First-principles data

crystal & symmetry & functional & remark & calculated E$_{onset}$ − E$_{g}$ [eV] & direct absorption edge (α = 10 μm⁻¹) [eV] & absorption coefficient at 589 nm from direct transitions [per μm] & ideal solar cell efficiency η (thickness L = 0.5 μm, direct absorption) [%] \\
\hline
PbBi$_{6}$PtI$_{12}$ & No. 148 & r2SCAN+rVV10 shifted to the HSE06 gap & - & 0.39 & 2.28 & 1.1 & 18.4 \\
CuInSeS & No. 9 & r2SCAN shifted to the HSE06 gap & - & 0.02 & 2.17 & 9.4 & 30.7 \\
Bi2O3 & P-421c & r2SCAN shifted to the HSE06 gap & - & 0.19 & 3.76 & 0.00 & 6.6 \\
Li$_{2}$(NH$_{3}$)$_{8}$Te$_{2}$ & No. 2 & r2SCAN+rVV10 shifted to the HSE06 gap & - & 0.10 & 4.89 & 0.00 & 7.0 \\
C16H12 & P21/c & r2SCAN+rVV10 shifted to the HSE06 gap & - & 0.10 & 3.51 & 0.00 & 1.2 \\
CsTlNiBr$_{6}$ & No. 149 & r2SCAN+U+rVV10 shifted to the HSE06 gap & - & 0.19 & 3.07 & 0.00 & 6.6 \\
LiUN$_{2}$ & No. 141 & r2SCAN shifted to the HSE06 gap & - & 0.36 & 2.57 & 0.00 & 9.4 \\
BaTa2S6 & C2/m & r2SCAN+rVV10 shifted to the HSE06 gap & - & 0.16 & 2.41 & 0.93 & 18.4 \\
Al$_{5}$C$_{3}$N & No. 194 & r2SCAN shifted to the HSE06 gap & - & 1.50 & 4.54 & 0.00 & 0.3 \\
K$_{3}$AcPu$_{2}$S$_{6}$ & No. 12 & r2SCAN+rVV10 shifted to the HSE06 gap & - & 0.47 & 3.84 & 0.00 & 7.2 \\
CsSrAlSe$_{3}$ & No. 63 & r2SCAN+rVV10 shifted to the HSE06 gap & - & 0.61 & 4.59 & 0.00 & 4.9 \\
ZnIn3AsSe4 & P1 & r2SCAN+rVV10 shifted to the HSE06 gap & - & 0.07 & 2.86 & 4.5 & 26.9 \\
Cs$_{2}$SnS$_{14}$ & No. 14 & r2SCAN+rVV10 shifted to the HSE06 gap & - & 0.07 & 3.02 & 0.00 & 12.4 \\
Pb2SCl2 & P-3m1 & r2SCAN shifted to the HSE06 gap with spin–orbit coupling & - & 0.10 & 2.86 & 1.8 & 21.7 \\
CrPSe$_{3}$ & No. 62 & r2SCAN+rVV10 shifted to the HSE06 gap & - & 0.32 & 1.64 & 26 & 18.5 \\
C$_{22}$H$_{15}$NOS & No. 2 & r2SCAN+rVV10 shifted to the HSE06 gap & - & 0.07 & 2.77 & 0.00 & 7.9 \\
Sc$_{3}$C$_{2}$Br & No. 194 & r2SCAN shifted to the HSE06 gap & - & 0.07 & 1.50 & 12 & 31.3 \\
K4InO3 & P-1 & r2SCAN shifted to the HSE06 gap & - & 0.09 & 3.15 & 0.00 & 7.8 \\
Na$_{6}$MnSe$_{4}$ & No. 186 & r2SCAN+rVV10 shifted to the HSE06 gap & - & 0.09 & 3.76 & 0.00 & 8.6 \\
HoAgZrS$_{4}$ & No. 74 & r2SCAN shifted to the HSE06 gap & 4f levels left out & 0.25 & 2.95 & 3.4 & 24.1 \\
AgPt$_{2}$Se$_{3}$ & No. 164 & r2SCAN shifted to the HSE06 gap & - & 0.35 & 1.07 & 34 & 15.9 \\
SrN2 & P42/mnm & r2SCAN shifted to the HSE06 gap & - & 0.18 & 1.57 & 14 & 27.2 \\
MgGa$_{2}$SnAs$_{4}$ & No. 121 & r2SCAN+rVV10 shifted to the HSE06 gap & - & 0.07 & 2.31 & 6.4 & 30.3 \\
AlTe & No. 160 & r2SCAN+rVV10 shifted to the HSE06 gap & - & 1.30 & 2.97 & 0.00 & 4.6 \\